1. AsP (space group #10): HSE06 theoretical layer band gap 1.53 eV
2. WO(P₂O₇) (space group #62): HSE06 theoretical layer band gap 3.62 eV
3. SbTeBr (space group P3m1): r2SCAN+rVV10 theoretical layer band gap 1.62 eV, theoretical layer least direct gap 2.04 eV
4. Ga₂AlTe₃ (space group #12): HSE06 theoretical layer band gap 2.13 eV
5. C₁₂H₂₂CaO₁₄ (space group #5): r2SCAN+rVV10 theoretical layer band gap 5.37 eV, theoretical layer least direct gap 5.46 eV
6. C8H11FeO5 (space group P21/m): r2SCAN+rVV10 theoretical layer band gap 1.68 eV, theoretical layer least direct gap within one spin 1.70 eV
7. C₂₂H₁₈CuLu₂N₂O₁₈ (space group #2): HSE06 theoretical layer band gap 4.01 eV
8. YInI4 (space group C2/m): r2SCAN+rVV10 theoretical layer band gap 1.58 eV, theoretical layer least direct gap 1.59 eV, theoretical layer band gap with spin-orbit coupling 1.51 eV
9. Cu₂TiSe₃ (space group #11): HSE06 theoretical layer band gap 0.96 eV
10. FrSbO₃ (space group #148): HSE06 theoretical layer band gap 3.88 eV
11. SrAs2O4 (space group C2/m): HSE06 theoretical layer band gap 5.06 eV
12. LiPdCl₄ (space group #2): HSE06 theoretical layer band gap 1.96 eV
13. CdMoTeO₆ (space group #113): HSE06 theoretical layer band gap 4.44 eV
14. Sn₂Sb₂Se₅ (space group #164): HSE06 theoretical layer band gap 0.51 eV
15. HfNBr (space group R-3m): HSE06 theoretical layer band gap 3.02 eV
16. Pd(IO3)2 (space group Pbca): HSE06 theoretical layer band gap 2.86 eV
17. PbBi₂Se₂S₂ (space group #166): HSE06 theoretical layer band gap 1.43 eV
18. SiSe (space group Cmc21): HSE06 theoretical layer band gap 1.24 eV
19. PtSn₂Bi₂Se₂ (space group #12): r2SCAN+rVV10 theoretical layer band gap 0.00 eV
20. Bi₂Te₃ (space group #166): HSE06 theoretical layer band gap 1.48 eV
21. IrPSeS₃ (space group #12): HSE06 theoretical layer band gap 2.52 eV
22. ZnSb2F12 (space group P-1): HSE06 theoretical layer band gap 6.84 eV
23. Ga2Te3 (space group C2/m): r2SCAN+rVV10 theoretical layer band gap 0.45 eV, theoretical layer least direct gap 0.54 eV, theoretical layer band gap with spin-orbit coupling 0.51 eV
24. In₂GaF₅ (space group #15): r2SCAN+rVV10 theoretical layer band gap 3.39 eV